Simulation summary

Formula & System & Functional & Remark & Shortest bond length Ta-N [Å] & Longest bond length Ta-N [Å] & Bond length Ta-Si (to the adsorbate) [Å] \\
\hline
clean, distorted cubic TaN(100) surface & surface Ta atom (bonded to 5 N, and to Si of the adsorbate; 0.6 Å below the adsorbate-free surface's top heavy atom) beside reacted SiH2I2 (split into H2ISi (on Ta) and I (on Ta)), at a coverage of 0.65/nm² & r²SCAN+rVV10 & the thin slab distorts; the surface is metastable, as it has a lower form; other products may be lower & 2.16 & 2.30 & 2.64 \\